{"formula": "PSG with a 1:8 P:Si atomic ratio (modeled as Si₃₂P₄O₇₄)", "case": "reaction Si-O + CH3OH → Si-OCH3 + H-O of one molecule with one Si-O bond, scissile bond 1.63 Å, one site picked for a low-lying TS, Si reaction center bound to 4 O, departing O bound to 1 P and 1 Si at 155° from the scissile bond", "xc": "transition-state theory on r²SCAN+rVV10", "remark": "not checked against measurements; the glass is a bond-switching model; rough, as the saddle's unstable mode wasn't resolved; no tunnelling or back reaction", "log₁₀(k_0/s⁻¹) at 25 °C, with the zero-point term absorbed into the prefactor k_0": 13.5, "log10 of the first-order rate constant in s⁻¹ at 400 °C for a molecule adjacent to the bond": 7.7, "common logarithm of the rate per bond in s⁻¹ at sorption equilibrium with 1 bar of gas at 400 °C": 1.3, "log₁₀(k_0/s⁻¹) at 400 °C, with the zero-point term absorbed into the prefactor k_0": 13.2, "log10 of the first-order rate constant in s⁻¹ at 900 °C for a molecule adjacent to the bond": 10.0, "common logarithm of the rate per bond in s⁻¹ at sorption equilibrium with 1 bar of gas at 900 °C": 2.3}